Simulation summary

KSrBi$_2$O$_6$ (space group I$\bar{4}$2m, No. 121)
functional: r²SCAN
magnetic moment: 0.0 μB per atom

B1 LiCl
functional: r²SCAN
magnetic moment: 0.0 μB per atom